DFT results

amorphous Ta0.7Hf0.3O2.35 on GaN by dielectric-dependent PBE0 (remark: a learned potential made the glass) -> theoretical E_g (insulator) 5.745 eV
Pb(111) on OsB2(210) (ruthenium diboride structure) by r²SCAN+rVV10 -> work of separation W_sep 1.46 J m-2, interfacial work of adhesion (bounded above by 2γ of the metal) 0.93 J m-2, equilibrium contact angle 0 degrees, interfacial distance 1.80 Å
Si0.34375Ge0.53125Sn0.125/Ge on Ge(001) by HSE06 + spin-orbit coupling -> band offset CBM(second layer) − CBM(first layer) 0.000 eV, band offset VBM(first layer) − VBM(second layer) -0.101 eV, theoretical band gap of the first layer 0.817 eV, theoretical band gap of the second layer 0.716 eV
Nb3Ge on top of 6H-SiC(000-1) by r²SCAN -> interface energy 1.60 J m-2